{"compound": "tetragonal Ca1 Ir4 Zn8", "space_group": "I4/mmm", "method": "DFT-LDA", "density of states within about 0.4 eV of the Fermi level [states/eV per atom]": 0.386}
{"compound": "HgZn2S3", "space_group": "Cmc21", "method": "GAM", "computed band gap [eV]": 1.30}
{"compound": "K2TlCl3", "space_group": "Immm", "system": "neutral K-on-Tl antisite, 30-atom cell, from the pure elements", "method": "r2SCAN meta-GGA", "formation energy [eV]": -2.13}
{"compound": "trigonal S1 Sb1", "space_group": "P-3m1", "system": "neutral sulfur on the antimony site (S_Sb) (site 3 of 3), 36-atom cell, S-rich", "method": "DFT-LDA", "remark": "doubtful: it includes the strain energy of another functional's geometry", "formation energy [eV]": -0.57}
{"compound": "orthorhombic Al4 Au1 Ba2 Pt1(0 1 0)", "space_group": "Amm2", "system": "6.4 Å film", "method": "DFT (PBEsol)", "computed band gap [eV]": 0.00}
{"compound": "rhombohedral Al5 Ga2 Sb7", "space_group": "R3m", "system": "lead substituting for aluminum (Pb_Al) (site 3 of 5), 6.67% Pb", "method": "r2SCAN meta-GGA", "lattice constant a [Å]": 4.385, "lattice constant c [Å]": 75.15, "mean distance from the doped site to its 4 nearest neighbours [Å]": 2.947, "change in volume per atom [%]": 1.700}
{"compound": "monoclinic S1 Sn1", "space_group": "P21/m", "system": "tellurium substituting for sulfur (Te_S), 1 in 16", "method": "DFT-LDA", "remark": "doubtful: it includes the strain energy of another functional's geometry", "substitution energy [eV]": 1.11}
{"compound": "Fe5AgGe2", "space_group": "Pn-3m", "system": "far pair", "method": "CHGNet 0.3.0 (machine-learned potential)", "interaction energy of the pair (negative for attraction) [eV]": 1.073}
{"compound": "rhombohedral Cs1 La1 Te2(11-20)", "space_group": "R3m", "system": "4.7 Å film", "method": "r2SCAN meta-GGA", "surface energy [J/m²]": 0.33}
{"compound": "cubic Nb1 Ta1 V1 W1(1 1 0)", "space_group": "F-43m", "system": "11.2 Å film", "method": "r2SCAN meta-GGA", "work function [eV]": 4.74}
{"compound": "orthorhombic Al1 Nb1 O4", "space_group": "P21212", "method": "DFT (PBEsol)", "computed smallest direct gap [eV]": 2.577}
{"compound": "trigonal H6 Mn1 Na1 Rb2", "space_group": "P-3m1", "system": "neutral missing rubidium atom (v_Rb), 60-atom cell, from the pure elements", "method": "r²SCAN+rVV10", "formation energy [eV]": 1.54}
{"compound": "LiZrSe2", "space_group": "P-3m1", "system": "(11-20) surface, 11.0 Å film", "method": "DFT (PBEsol)", "surface energy [J/m²]": 0.78}
{"compound": "rhombohedral Ag1 Au1 Ba1 Mg1", "space_group": "R3m", "system": "neutral magnesium on the gold site (Mg_Au), 32-atom cell", "method": "HSE06 hybrid DFT", "density of states within about 0.4 eV of the Fermi level [states/eV per atom]": 0.435}
{"compound": "PtCuAl4", "space_group": "C2/m", "system": "neutral Pt-on-Al antisite (next to 1 Cu and 3 Pt), 36-atom cell, from the pure elements", "method": "SevenNet-l3i5 (machine-learned potential)", "formation energy [eV]": 0.17}
{"compound": "In3GaAl4N8", "space_group": "Cm", "system": "neutral N vacancy (site 2 of 8), 32-atom cell", "method": "r2SCAN meta-GGA", "mean outward shift of the defect site's first shell of neighbours [Å]": -0.023, "largest shift of a host atom [Å]": 0.296}